Zr<sub>4</sub>AsN<sub>2</sub>S in P-6m2, hexagonal by HSE06 (remark: doubtful: it includes the strain energy of another functional's geometry) -> formation energy -1.63 eV/atom
ordered Hf<sub>0.4</sub>Zr<sub>0.6</sub>Se<sub>1.4</sub>Te<sub>0.6</sub> in Cm, monoclinic by r²SCAN+D3(BJ) -> mean spacing of the layers 6.414 Å
PbBa<sub>2</sub>Br<sub>3</sub>I<sub>3</sub> in P-62m, hexagonal by r²SCAN-L (remark: doubtful: the cell and its end members may not have kept one structure) -> energy of mixing from BaBrI and PbBrI in the P-62m structure 9.526 meV/atom
chalcopyrite zinc tin diarsenide in I-42d, tetragonal, point defect Co<sub>Zn</sub>, 1/10 substitution by HSE06 (remark: doubtful: it includes the strain energy of another functional's geometry) -> substitution energy 0.26 eV